{"compound": "Ni2Ge", "space_group": "P63/mmc", "system": "Pd substituting for Ni (11-fold site), 1 in 24", "method": "r2SCAN+rVV10", "remark": "doubtful: it includes the strain energy of another functional's geometry", "substitutional energy [eV]": 0.3}
{"compound": "SnIn5Sb2AsTe", "space_group": "#1", "method": "r2SCAN meta-GGA", "formation energy referenced to the P1 phases of In5SnSb3Te and In5SnAs3Te [meV per atom]": 2.912}
{"compound": "NbVO4(100) surface", "space_group": "#35", "system": "13.1 Å thin film", "method": "DFT (PBEsol)", "calculated E_gap [eV]": 0.0}
{"compound": "Nb3TaC2N2", "space_group": "#187", "system": "neutral C(i) center, 32 atoms/cell", "method": "BEEF-vdW", "average DOS within approximately ±0.4 eV of the Fermi level [states/eV per atom]": 0.319}